DFT results

r2SCAN-D4//ωB97X-D3(BJ) predicts that the gas-phase ion-pair formation e⁻ + AlMe(OAc) → AlMe⁺ + OAc⁻ + e⁻ (remark: not checked against measurements) has a thermochemical onset at 0 K of 8.88 eV. ωB97M-V//ωB97X-D3(BJ) gives the gas-phase ion-pair formation e⁻ + WCp(CO) → WCp⁻ + CO⁺ + e⁻ (remark: not checked against measurements; a ground state's spin is unsure) a thermochemical onset at 0 K of 15.73 eV. PBE0-D3(BJ)//ωB97X-D3(BJ) gives the gas-phase dissociative electron attachment e⁻ + B(NHMe)3 → B(NHMe)2⁻ + NHMe (remark: not checked against measurements) a thermochemical onset at 0 K of 4.85 eV. ωB97M-V//ωB97X-D3(BJ) predicts that the gas-phase dissociative ionization e⁻ + Si(NH2) → Si⁺ + NH2 + 2 e⁻ (remark: not checked against measurements) has a thermochemical onset at 0 K of 12.33 eV.